Crystal  Symmetry  System  Method  Remark  Net spin moment of the cell [μB]  Largest spin moment on one atom [μB]
Sn₃Ge₁₁Si₂  P3m1  neutral vacant Sn site (site 2 of 3), 48 atoms per supercell  LDA  doubtful  0.498  0.049
TaTlF₆  R3̄m  neutral Ta self-interstitial, 24 atoms per supercell  r2SCAN  -  1  0.370